{"compound": "FeCoSb2PS", "space_group": "Pm", "system": "1 + 1 superlattice", "method": "PET-OMat-S (machine-learned potential)", "G_H [GPa]": 68.51, "Young's modulus (Voigt–Reuss–Hill average) [GPa]": 170.2, "ω_max(Γ) of the simulation cell [1/cm]": 376.4}